DFT results

[r²SCAN] V-Mo compound V4Mo3 (R-3, No. 148): spin polarization of the current (negative for minority spin) = 0.00 %, minimum plasma energy ħω_p over all directions = 5.04 eV, intraband plasma frequency maximised over crystal directions = 5.31 eV, ρ × λ = 8.3 10⁻¹⁶ Ω m², resistivity × electron MFP, best axis = 7.7 10⁻¹⁶ Ω m², product of bulk resistivity and mean free path along the least favourable axis = 8.7 10⁻¹⁶ Ω m²
[r²SCAN] Sc2PdB3C3Bi (P-6, No. 174): net magnetization = 0.00 μB/atom
[r2SCAN+rVV10, from the Fermi surface] K-Zn-Bi compound KZn2Bi2 (I4/mmm, No. 139): mean intraband plasma frequency = 4.44 eV
[GGA-PBEsol] ScMoC2 (R-3m): ΔEf = -0.43 eV per atom